Simulation summary

Task: estimate the r2SCAN meta-GGA result for Ga3AuLa3Ge2 in P-62m, hexagonal.
Answer: lattice parameter along the a axis 7.393 Å, c-axis length 4.422 Å, crystal density 7.679 g cm⁻³, mean nearest-neighbour distance 2.904 Å and shortest interatomic distance d_min 2.798 Å

Q: What does r2SCAN meta-GGA give for SiSn in C2?
A: The lattice parameter along the a axis is 13.21 Å, the b lattice parameter is 5.988 Å and the c-axis length is 9.420 Å.